formula  space group  theory  result
Ti2Ag3  I4/mmm  DFT-PBEsol  cell volume per atom 16.6 Å^3/atom
HfPo  Fm-3m  DFT-r2SCAN  D_calc 11.88 g cm⁻³; mean distance to the closest neighbouring atom 3.003 angstrom; unit-cell parameter a 6.007 angstrom; shortest interatomic distance involving Hf 3.003 angstrom
intermetallic Ti3MnFe2  P4/mmm  DFT-PBEsol  lowest optical phonon frequency at Γ (imaginary shown as negative) 113.5 cm^-1
nickel lithium copper oxide (NiLi2CuO4)  P2/m  vdW-DF  DOS within ~0.2 eV of EF 0.449 states/eV per atom; electron spin polarization in an energy window around EF 2.52 %; largest single-site spin moment (m_max) 0.780 μB